Computed values

formula, symmetry, theory, energy separation between the two highest valence bands [eV]
CaReO4Cl, C2/m, r2SCAN, 0.06
Na3Sc2(BO3)3, R-3c, r2SCAN, 0.16
orthorhombic CaAl2Te4, Cccm, r2SCAN+rVV10, 0.00
BaSi2P2, P42mc, r2SCAN, 0.68
orthorhombic tin monosulfide, Fddd, r2SCAN+rVV10, 0.01
Rb3AcBi2O6, P-3m1, r2SCAN, 0.13
hexagonal aluminum monoselenide, P6_3mc, r2SCAN+rVV10, 0.22
triclinic ZnGa3ON3, P1, r2SCAN, 0.33
orthorhombic RbPbClF2, Cmcm, r2SCAN, 0.00
trigonal Li4AgBr5, P3m1, r2SCAN+rVV10, 0.00
tetragonal Ba2Sr2Bi2Se, I4/mmm, r2SCAN+rVV10, 0.10
orthorhombic Ba2Si5N8, Pmn2_1, r2SCAN, 0.00
orthorhombic SnCl4·2H2O, Pbcn, r2SCAN+rVV10, 0.00
rhombohedral CuSe3I, R-3m, r2SCAN+rVV10, 0.00
triclinic C6H7AuN4, P-1, r2SCAN+rVV10, 0.04
tetragonal rubidium tetracyanoborate, I4_1/a, r2SCAN, 0.00
CsCaYBr6, P-31c, r2SCAN+rVV10, 0.00
chalcopyrite MgSiP2, I-42d, r2SCAN, 0.21
Ac(NO3)2Br, C2/c, r2SCAN, 0.00
monoclinic AgBiSnSe3, P2_1/m, r2SCAN+rVV10, 0.25
K3TaTeSe3, R3m, r2SCAN+rVV10, 0.00
trigonal CaAg2S2, P-3m1, r2SCAN, 0.00
monoclinic Rb3AsCl6, P2_1/c, r2SCAN+rVV10, 0.00
orthorhombic Tl2BaCeCl8, Pmmm, r2SCAN+rVV10, 0.28